Computed values

Hg₃AsClI₂ in #6; PBEsol+SOC; B$_{0}$: 13 GPa
KLi2BN2 in I4/mmm; PBEsol; B$_{0}$: 59 GPa
Cu2TlGaSe4 in I-42m; MACE-MPA-0+D3(BJ) (machine-learned potential); B$_{0}$: 59 GPa
WMo$_{3}$S$_{8}$ in P$\bar{6}$m2; HSE06+D3(BJ); B$_{0}$: 76 GPa